Simulation summary

formula	symmetry	system	method	work function [eV]
LaMg2P2	P-3m1	(0001) surface	GGA-PBEsol	2.42
BaCuTe2(111) surface	#129	-	r²SCAN	4.50
CuSb2Y(102) surface	#129	-	GGA-PBEsol	4.09
Al3Ga(221) surface	#221	-	r²SCAN+rVV10	4.18
CuGe4Zr2(151) surface	#63	-	r²SCAN	4.30
Hf3Si4Zr2(102) surface	#92	-	r²SCAN	3.92
Ni7PtSi8	P-1	(001) surface, no spin	r²SCAN	4.86
Nb7Mo2	Immm	(121) surface	r²SCAN	4.07
AlHf2Nb(001) surface	#63	-	r²SCAN	4.31
Cu2ScTe3	C2/m	(20-1) surface	r²SCAN+rVV10	5.12
CNZr4(100) surface	#109	-	r²SCAN	3.30
SbSn5Te4(112) surface	#139	-	r²SCAN+rVV10	4.40
Sr2PdAl2	C2/c	(100) surface	r²SCAN	2.26
MoTa6(100) surface	#12	-	r²SCAN	4.12
In5Se8(001) surface	#111	-	r²SCAN+rVV10	6.21
Sc2SiTe(100) surface	#141	-	r²SCAN	4.21